PET-OMat-S (machine-learned potential) predicts that GaNbCGe [P3m1] (remark: without LO-TO splitting) has a top zone-centre optical mode of 812 cm⁻¹.
PBE predicts that MnFe₂Co₃ [P4/mmm] has a formation energy of 0.06 eV per atom.
AM05 predicts that Y3Ga2Al3N8 [Pm] has a calculated smallest direct gap of 1.877 eV.
PBE gives Lu₂PN [P4/mmm] a cell volume per atom of 17.5 A^3/atom.